First-principles data

DFT-HSE06 gives a substitutional Ir impurity at the Si site in silicon carbodiimide nitride (space group Aea2, #41) a q_max (stable charge states) of 1 e.